Computed values

a-Al₂O₃ with a HfMn overlayer by DFT-r2SCAN (remark: a learned potential made the glass; this method failed a lab check: effective work function on HfO₂) => eWF 3.49 eV
a-ZrO₂ with an Al₃Ti overlayer by DFT-r2SCAN (remark: a learned potential made the glass; this method failed a lab check: effective work function on HfO₂) => eWF 3.68 eV
a-ZrO₂ with a Co₃Al overlayer by DFT-r2SCAN (remark: a learned potential made the glass; this method failed a lab check: effective work function on HfO₂) => eWF 4.07 eV
a-Al₂O₃ with an In₃Sn overlayer by DFT-r2SCAN (remark: a learned potential made the glass; this method failed a lab check: effective work function on HfO₂) => eWF 3.95 eV
Bi on amorphous SiO2 by DFT-r2SCAN (remark: a learned potential made the glass) => eWF 4.07 eV, vacuum WF of the gate electrode with the dielectric removed 4.06 eV, unrelaxed interfacial separation energy per unit area 0.052 J/m2
BiTi on amorphous Al2O3 by DFT-r2SCAN (remark: a learned potential made the glass; this method failed a lab check: effective work function on HfO₂) => eWF 4.03 eV
a-Al₂O₃ with an Ir₃Lu overlayer by DFT-r2SCAN (remark: a learned potential made the glass; this method failed a lab check: effective work function on HfO₂) => eWF 3.99 eV
a-Al₂O₃ with a MoY overlayer by DFT-r2SCAN (remark: a learned potential made the glass; this method failed a lab check: effective work function on HfO₂) => eWF 3.45 eV